* amorphous Al2O3 with 7.2 OH per nm², surface Al atom (bonded to 6 O; 3.6 Å below the adsorbate-free surface's top heavy atom) beside reacted F2 (split into 2 × F (on Al)), coverage 0.90 per nm²: r²SCAN ΔSCF on r²SCAN+rVV10 geometries (remark: its lab check passed, but had no case like this; one small patch, and a learned potential made the glass; the surface is metastable, as it has a lower form; its calibration, in a metal, may not carry over; other products may be lower) core-level Al 2p3/2 binding energy (from the vacuum level of the adsorbate-free surface, calibrated to one measured line) 79.52 eV